{"compound": "hexagonal CsScS₂", "space_group": "P6₃/mmc", "system": "ε_[11̄00] = -3%, uniaxial", "method": "HISS", "remark": "without LO-TO splitting", "highest phonon wavenumber at q = 0 (without LO–TO splitting) [cm⁻¹]": 394}
{"compound": "orthorhombic ScNb₂B₄", "space_group": "Immm", "method": "PBEsol", "remark": "without LO-TO splitting", "highest phonon wavenumber at q = 0 (without LO–TO splitting) [cm⁻¹]": 742}